Computed values

r2SCAN gives NiInCu intermetallic in #107 (at 3 GPa) a mean atomic volume of 13.8 Å³ per atom.
LDA predicts that RhCo intermetallic in #227 has a formation energy of 0.11 eV/atom.
vdW-DF-C09 gives the sodium silver oxide NaAgO₂ in #12 (+4.5% shear strain between [010] and [100]) a softest optical mode frequency at q = 0 (negative if unstable) of 160.1 cm^-1.
Experimentally, In2O3 (cubic, Ia-3) at ambient pressure has a band gap of 2.8 eV (direct). HSE06@PBE gives the indium oxide In₂O₃ in #167 (at 15 GPa) a computed Eg^dir of 3.199 eV.
CHGNet 0.3.0+D3(BJ) (machine-learned potential) gives the tin cadmium oxide SnCdO₂ in #99 a mean atomic volume of 15.8 Å³ per atom.
PET-OMAD-S (machine-learned potential) gives Be₃In intermetallic in #187 a formation energy of 0.63 eV/atom.
PET-OMAD-S (machine-learned potential) predicts that Re3Sb2S3 in P-62m has a formation energy of 0.25 eV/atom.
PET-OMat-S (machine-learned potential) predicts that InGaNSb in #160 has a GH of 21.14 GPa, a VRH Young's modulus of 56.70 GPa, an elastic modulus C11 of 89.19 GPa, an elastic modulus C12 of 50.06 GPa, an elastic modulus C13 of 36.41 GPa and an elastic modulus C33 of 110.8 GPa.
PBEsol predicts that the lithium bismuth titanium oxide LiBiTi₂O₆ in #146 has a formation energy of -2.54 eV/atom.
SCAN predicts that cubic BaTiO₃ in #221 (-1.2% biaxial strain in the (001) plane) has a strain energy of 3.976 meV/atom and an average in-plane stress (tensile positive) of -4.234 GPa.
PBEsol predicts that PbGe7 in P3m1 (at 4 GPa) has a relative volume change of -5.831 %.
PBE gives GeSc₂Se₂Te₂ in #44 an effective mass of electrons of 0.46 m0.